DFT results

Task: estimate the derived from a search for surface states (r2SCAN) result for SnO(SO4) (space group C2/c).
Answer: share of the crystal's semilocal gap that the face keeps 84 %

Q: What does derived from a search for surface states (r2SCAN) give for Be2GaPN4 (space group Pc)?
A: The share of the crystal's semilocal gap that the face keeps is 54 %.

Task: estimate the derived from a search for surface states (r2SCAN) result for BeSi4O9 (space group C2) (remark: may differ on a face or cut of like energy).
Answer: share of the crystal's semilocal gap that the face keeps 90 %

Q: What does derived from a search for surface states (r2SCAN) give for Cd(ClO4)2 (space group Pa-3) (remark: may differ on a face or cut of like energy)?
A: The share of the crystal's semilocal gap that the face keeps is 85 %.

Q: What does derived from a search for surface states (r2SCAN) give for BaSrCu2TeSeF2 (space group P4/nmm) (remark: may differ on a face or cut of like energy)?
A: The share of the crystal's semilocal gap that the face keeps is 75 %.

Task: estimate the derived from a search for surface states (r2SCAN) result for ordered Mg0.4Cd0.2Zn0.4S (space group Pmm2) (remark: may differ on a face or cut of like energy).
Answer: share of the crystal's semilocal gap that the face keeps 99 %

Task: estimate the derived from a search for surface states (r2SCAN) result for GaPO4 (space group P2/c).
Answer: share of the crystal's semilocal gap that the face keeps 92 %

Task: estimate the derived from a search for surface states (r2SCAN) result for ordered BaZr0.75Ti0.25O3 (space group P4/mmm) (remark: may differ on a face or cut of like energy; the crystal distorts in a learned potential).
Answer: share of the crystal's semilocal gap that the face keeps 59 %

Q: What does derived from a search for surface states (r2SCAN) give for tetragonal BaTiO3?
A: The share of the crystal's semilocal gap that the face keeps is 100 %.

Q: What does derived from a search for surface states (r2SCAN) give for La2Ti2SiO9 (space group C2/m) (remark: may differ on a face or cut of like energy)?
A: The share of the crystal's semilocal gap that the face keeps is 89 %.

Q: What does derived from a search for surface states (r2SCAN) give for TlGaTe2 (space group C2) (remark: a learned potential puts a cut that couldn't be used 0.13 J/m² lower)?
A: The share of the crystal's semilocal gap that the face keeps is 90 %.

Task: estimate the derived from a search for surface states (r2SCAN+rVV10) result for Mg2ZnTe3 (space group Imm2) (remark: may differ on a face or cut of like energy).
Answer: share of the crystal's semilocal gap that the face keeps 100 %

Q: What does derived from a search for surface states (r2SCAN) give for ordered Ga0.25Al0.75N (space group Cmcm)?
A: The share of the crystal's semilocal gap that the face keeps is 87 %.

Q: What does derived from a search for surface states (r2SCAN+rVV10) give for ZnBeSe2 (space group I-42d) (remark: may differ on a face or cut of like energy)?
A: The share of the crystal's semilocal gap that the face keeps is 96 %.

Task: estimate the derived from a search for surface states (r2SCAN) result for Th2N2Te (space group I4/mmm).
Answer: share of the crystal's semilocal gap that the face keeps 85 %

Task: estimate the derived from a search for surface states (r2SCAN) result for Al4Ge3O12 (space group I222) (remark: may differ on a face or cut of like energy).
Answer: share of the crystal's semilocal gap that the face keeps 86 %